Simulation summary

2H-WTe2 (P63/mmc), +1.5% uniaxial strain along [1-100], other dimensions held by rVV10 (remark: without LO-TO splitting) => highest Γ-point phonon frequency 229 1/cm
anatase-type ZrO₂ (I4₁/amd) by PBEsol (remark: without LO-TO splitting) => highest Γ-point phonon frequency 616 1/cm; vs experiment: ZrO2 (monoclinic, P21/c): highest zone-centre phonon 757 cm⁻¹ (highest Raman-active mode, Raman spectroscopy)